A freestanding sheet of AgP2BiSe6 was studied in HSE06@PBE (remark: doubtful), where its electron affinity (EA) equals 3.88 eV. LaCoGa2 (Cmcm) was studied in MS-PBEl (remark: doubtful: it includes the strain energy of another functional's geometry), where its ΔEf equals -0.50 eV/atom.